formula; system; theory; remark; isotropic ¹¹⁵In HFCC [MHz]; weakest principal hyperfine coupling to the indium-115 nucleus [MHz]; ¹¹⁵In HFCC (intermediate-magnitude principal component) [MHz]; A_max(¹¹⁵In) (hyperfine principal value of largest magnitude) [MHz]
amorphous InGaZnO4 (cooled at 270 K/ps); "In atom (neighbours O at 2.08, 2.09, 2.12, 2.20 and 2.33 Å; nearest metal Zn at 2.94 Å; 7.58 Å from the defect) at an O vacancy holding one H (charge 0; as H on metal; the missing O was bonded to 2 In and 2 Zn; nearest metals Zn at 1.7 Å, Zn at 1.8 Å, Ga at 2.7 Å, In at 2.7 Å and Ga at 3.3 Å)"; HSE06 on r2SCAN geometries; "not checked against measurements; a learned potential made the glass; it may ionize in a larger cell; this method's Ga and In couplings were 30 to 70% too small in two measured radicals; the isotropic part lacks core polarization; this form is never the stable one in HSE06"; 69.3; 68.3; 68.4; 71.2